First-principles data

Q: What does DFT (PBEsol) give for SrCaZnP2 (space group Cmc2_1, no. 36) ((001) in-plane biaxial strain of -1%)?
A: The volume is 22.4 Å³ per atom.

Task: estimate the DFT (PBEsol) result for In3Al4P4As3 (space group R3m).
Answer: volume 23.6 Å³ per atom

Q: What does r2SCAN meta-GGA give for Nb3GeO6 (space group P6_322, no. 182)?
A: The volume is 13.2 Å³ per atom.

Q: What does r2SCAN meta-GGA give for Pd6SbTe2 (space group I4mm, no. 107) (at 5 GPa)?
A: The volume is 18.4 Å³ per atom.

Task: estimate the DFT (PBEsol) result for CoCuAl2 (space group I4/mmm).
Answer: volume 12.0 Å³ per atom

Task: estimate the DFT (PBEsol) result for RhPt2Cu4Ni (space group I4/mmm, no. 139) ((001) in-plane biaxial strain of -1%).
Answer: volume 12.5 Å³ per atom

Task: estimate the PET-OMat-S (machine-learned potential) result for InAuS (space group R-3m, no. 166).
Answer: volume 26.3 Å³ per atom

Q: What does DFT (PBEsol) give for In4AlP3Sb2 (space group Imm2, no. 44)?
A: The volume is 27.7 Å³ per atom.

Task: estimate the DFT (PBEsol) result for LuVPO (space group Pmma, no. 51).
Answer: volume 16.2 Å³ per atom

Q: What does DFT (PBEsol) give for LaZrN2 (space group R-3m) (+2.25% biaxial strain in the (0001) plane)?
A: The volume is 14.7 Å³ per atom.

Task: estimate the DFT (PBEsol) result for Y2Pd4In3 (space group P-3m1).
Answer: volume 19.2 Å³ per atom

Q: What does MACE-MPA-0 (machine-learned potential) give for Ta6PtAl2 (space group P-62m, no. 189)?
A: The volume is 17.4 Å³ per atom.

Task: estimate the r2SCAN meta-GGA result for CoPtNi2Si4 (space group I4mm, no. 107) ((001) in-plane biaxial strain of +1.2%).
Answer: volume 12.1 Å³ per atom

Task: estimate the LAK result for TaRu4Al3 (space group P4/mmm, no. 123).
Answer: volume 14.3 Å³ per atom

Task: estimate the DFT (PBEsol) result for NbRuNiSi3 (space group R3m, no. 160).
Answer: volume 14.9 Å³ per atom

Q: What does HSE06+D3 give for As2SO2 (space group P1) (P1 order with 44% unlike pairs)?
A: The volume is 20.8 Å³ per atom.